Simulation summary

Within DFT-r2SCAN, Ag3F8 (P2_1/c) is found to have a ρ_calc of 5.29 g/cm^3, a formation energy with respect to competing phases of -5 meV per atom and a cohesive energy (E_coh) of 2.63 eV per atom.
SnCrF7 (C2/c) was studied in r²SCAN+U+rVV10, where its ρ_calc equals 4.77 g/cm^3 and its formation energy with respect to competing phases equals 9 meV per atom.
Cu2RuTi2 (I4/mmm) was studied in DFT (LDA), where its ρ_calc equals 8.29 g/cm^3, its formation energy with respect to competing phases equals 13 meV per atom and its N(EF) equals 0.59 per eV per atom.
VPO5 (Pmmn) (spin-paired calculation) was studied in DFT-r2SCAN, where its ρ_calc equals 3.10 g/cm^3 and its cohesive energy (E_coh) equals 5.44 eV per atom.
ordered Sn0.125Ge0.875P2 (P2/m) was studied in DFT-r2SCAN, where its ρ_calc equals 3.37 g/cm^3 and its cohesive energy (E_coh) equals 3.52 eV per atom.
Within DFT-r2SCAN, NbZrSe (P4/nmm) is found to have a ρ_calc of 7.01 g/cm^3, a cohesive energy (E_coh) of 5.83 eV per atom and a N(EF) of 0.577 per eV per atom.
Within DFT-r2SCAN, NbHfLaO5 (R-3m) is found to have a ρ_calc of 7.21 g/cm^3, a formation energy with respect to competing phases of 280 meV per atom, a cohesive energy (E_coh) of 7.07 eV per atom and a N(EF) of 0.05 per eV per atom.
Within r²SCAN+rVV10, WNbS5 (P2_1/m) is found to have a ρ_calc of 4.86 g/cm^3, a formation energy with respect to competing phases of 61 meV per atom, a cohesive energy (E_coh) of 5.25 eV per atom and a N(EF) of 0.09 per eV per atom.
Within DFT-r2SCAN, Zn3WO5 (Pmc21) is found to have a ρ_calc of 7.60 g/cm^3, a formation energy with respect to competing phases of 49 meV per atom, a cohesive energy (E_coh) of 4.71 eV per atom and a N(EF) of 0.06 per eV per atom.
ReBa2CO3 (Immm) was studied in DFT-r2SCAN, where its ρ_calc equals 7.87 g/cm^3, its formation energy with respect to competing phases equals 364 meV per atom, its cohesive energy (E_coh) equals 5.68 eV per atom and its N(EF) equals 0.25 per eV per atom.
Nb2Zn2Te5 (P1) was studied in r²SCAN+rVV10, where its ρ_calc equals 6.60 g/cm^3, its formation energy with respect to competing phases equals 76 meV per atom, its cohesive energy (E_coh) equals 3.74 eV per atom and its N(EF) equals 0.36 per eV per atom.
CrTiMoO6 (P21/c) was studied in r²SCAN+U, where its ρ_calc equals 5.15 g/cm^3 and its formation energy with respect to competing phases equals 38 meV per atom.
SnCuTi2 (Ama2) was studied in DFT-r2SCAN, where its ρ_calc equals 6.80 g/cm^3, its formation energy with respect to competing phases equals 138 meV per atom, its cohesive energy (E_coh) equals 4.31 eV per atom and its N(EF) equals 0.54 per eV per atom.
Within DFT-r2SCAN, ErRuO4 (P-1) is found to have a ρ_calc of 7.85 g/cm^3 and a formation energy with respect to competing phases of -35 meV per atom.
WBaC2 (P1) was studied in r²SCAN+rVV10, where its ρ_calc equals 7.48 g/cm^3 and its N(EF) equals 0.32 per eV per atom.
Ru3CuO8 (Cmmm) was studied in r²SCAN+U, where its ρ_calc equals 6.58 g/cm^3, its formation energy with respect to competing phases equals -6 meV per atom and its N(EF) equals 0.43 per eV per atom.